formula & case & method & Debye temperature (elastic) [K] & expt. \\
\hline
rock salt mercuric telluride & initial structure: R-3m & PET-OMat-S (machine-learned potential) & 153.8 & HgTe (zincblende, F-43m): Debye temperature 143 K (T → 0 limit, from elastic constants, ultrasonic pulse superposition) \\